Calculated properties

| compound | system | theory | remark | quadrupole coupling C_Q of ¹⁷O [MHz] |
|---|---|---|---|---|
| amorphous 1:4:1 indium-gallium-zinc oxide | O atom (bonded to 1 In, 2 Ga and 1 Zn; 2.94 Å from the defect) at interstitial H (charge +1; as a hydroxyl; nearest metals Ga at 2.4 Å, Ga at 2.4 Å, Zn at 2.4 Å, Ga at 2.8 Å and Zn at 3.1 Å) | LAK on r2SCAN geometries | such values missed their lab check; a learned potential made the glass; the sign means little, as η is near 1 | 1.21 |
| non-crystalline In-Ga oxide of metal composition In:Ga = 1:5 | O atom (bonded to 3 Ga at 1.90 to 2.00 Å), defect-free, quenched sample 4 | LAK on r2SCAN geometries | such values missed their lab check; a learned potential made the glass | 3.36 |